Calculated properties

When Mn4AlGe in Pmc21 is calculated with r²SCAN, the plasma frequency is 2.24 eV, the rms Fermi velocity is 1.95 ×10⁵ m/s, the resistivity times mean free path is 20.8 ×10⁻¹⁶ Ω m², the lowest plasma frequency is 1.85 eV, the highest plasma frequency is 2.43 eV and the resistivity times mean free path along best axis is 16.5 ×10⁻¹⁶ Ω m².

When Ce2IrIn8 in P4/mmm is calculated with r²SCAN, the plasma frequency is 3.33 eV, the rms Fermi velocity is 4.63 ×10⁵ m/s, the resistivity times mean free path is 23.1 ×10⁻¹⁶ Ω m², the lowest plasma frequency is 2.15 eV, the highest plasma frequency is 3.78 eV and the resistivity times mean free path along best axis is 18.8 ×10⁻¹⁶ Ω m².

We ran r²SCAN on TiMnCu4In2 in P4/mmm and found that its plasma frequency is 4.19 eV, its rms Fermi velocity is 4.99 ×10⁵ m/s, its resistivity times mean free path is 15.5 ×10⁻¹⁶ Ω m², its lowest plasma frequency is 4.03 eV, its highest plasma frequency is 4.50 eV and its resistivity times mean free path along best axis is 12.7 ×10⁻¹⁶ Ω m².

When Hf3Pd3Al2 in P63/mcm is calculated with r²SCAN, the plasma frequency is 2.72 eV, the rms Fermi velocity is 3.19 ×10⁵ m/s, the resistivity times mean free path is 22.3 ×10⁻¹⁶ Ω m², the lowest plasma frequency is 2.31 eV, the highest plasma frequency is 3.39 eV and the resistivity times mean free path along best axis is 14.7 ×10⁻¹⁶ Ω m².

When SrCaPtZn in Amm2 is calculated with r²SCAN, the plasma frequency is 3.86 eV, the rms Fermi velocity is 5.19 ×10⁵ m/s, the resistivity times mean free path is 18.9 ×10⁻¹⁶ Ω m², the lowest plasma frequency is 3.06 eV, the highest plasma frequency is 4.61 eV and the resistivity times mean free path along best axis is 15.0 ×10⁻¹⁶ Ω m².

When C15 UMn2 is calculated with r²SCAN, the plasma frequency is 2.89 eV, the rms Fermi velocity is 2.24 ×10⁵ m/s, the resistivity times mean free path is 14.8 ×10⁻¹⁶ Ω m² and the spin polarisation of current is -7 %.

We ran r²SCAN on Ba4Ag3Zn in Pmm2 and found that its plasma frequency is 3.07 eV, its rms Fermi velocity is 4.10 ×10⁵ m/s, its resistivity times mean free path is 23.0 ×10⁻¹⁶ Ω m², its lowest plasma frequency is 2.20 eV, its highest plasma frequency is 3.78 eV and its resistivity times mean free path along best axis is 16.1 ×10⁻¹⁶ Ω m².

We ran r²SCAN on Sc3S4 in Cmmm and found that its plasma frequency is 3.70 eV, its rms Fermi velocity is 6.40 ×10⁵ m/s, its resistivity times mean free path is 23.3 ×10⁻¹⁶ Ω m², its lowest plasma frequency is 3.27 eV, its highest plasma frequency is 3.95 eV and its resistivity times mean free path along best axis is 21.3 ×10⁻¹⁶ Ω m².

We ran r²SCAN on Hf4IrPd3 in Pm and found that its plasma frequency is 2.97 eV, its rms Fermi velocity is 3.01 ×10⁵ m/s, its resistivity times mean free path is 18.2 ×10⁻¹⁶ Ω m², its lowest plasma frequency is 2.93 eV, its highest plasma frequency is 3.06 eV and its resistivity times mean free path along best axis is 17.1 ×10⁻¹⁶ Ω m².

When Zr3Te2 in I4/mmm is calculated with r2SCAN+rVV10, the plasma frequency is 2.98 eV, the rms Fermi velocity is 4.81 ×10⁵ m/s, the resistivity times mean free path is 27.5 ×10⁻¹⁶ Ω m², the lowest plasma frequency is 1.17 eV, the highest plasma frequency is 3.55 eV and the resistivity times mean free path along best axis is 19.4 ×10⁻¹⁶ Ω m².

We ran r²SCAN on Ca2Pt4Si3As in P-4m2 and found that its plasma frequency is 4.62 eV, its rms Fermi velocity is 5.89 ×10⁵ m/s, its resistivity times mean free path is 14.4 ×10⁻¹⁶ Ω m², its lowest plasma frequency is 2.32 eV, its highest plasma frequency is 5.42 eV and its resistivity times mean free path along best axis is 10.4 ×10⁻¹⁶ Ω m².

When La3GeBi in Cmcm is calculated with r2SCAN+rVV10, the plasma frequency is 2.29 eV, the rms Fermi velocity is 3.14 ×10⁵ m/s, the resistivity times mean free path is 31.9 ×10⁻¹⁶ Ω m², the lowest plasma frequency is 1.95 eV, the highest plasma frequency is 2.70 eV and the resistivity times mean free path along best axis is 24.5 ×10⁻¹⁶ Ω m².